Simulation summary

According to GGA-PBEsol, orthorhombic CoNi₃Si₈ [Cmmm] has a mean density of states in a window of roughly ±0.4 eV centred on EF of 0.221 states/eV per atom.

According to MS2, a Cl_Se center (next to 3 Mo) in trigonal NbMoS₂Se₂ [P3m1] (1/8 substitution) (remark: doubtful: the average over energy may be far from the value at the Fermi level itself, and can even change the other way) has a mean density of states in a window of roughly ±0.4 eV centred on EF of 0.462 states/eV per atom.

According to r²SCAN, a W_Zr center in C15 ZrMo₂ (1/8 substitution) has a mean density of states in a window of roughly ±0.4 eV centred on EF of 0.588 states/eV per atom.

According to DFT-LDA, Pb substituting for V in Zr3VN4 [P4/mmm] (1 in 4) has a mean density of states in a window of roughly ±0.4 eV centred on EF of 0.365 states/eV per atom, a spin polarisation near the Fermi level of 8.57 % and a maximum atom-resolved spin moment of 1.637 Bohr magnetons.